Mo (space group Im-3m), in tension along [210], other stresses relaxed; r²SCAN; bond length d of the most stretched Mo–Mo pair at a tensile strain of 0% 3.151 Å; bond length d of the most stretched Mo–Mo pair at a tensile strain of 1% 3.171 Å; bond length d of the most stretched Mo–Mo pair at a tensile strain of 2.5% 3.200 Å; bond length d of the most stretched Mo–Mo pair at a tensile strain of 5% 3.252 Å; bond length d of the most stretched Mo–Mo pair at a tensile strain of 7.5% 3.306 Å; bond length d of the most stretched Mo–Mo pair at a tensile strain of 10% 3.364 Å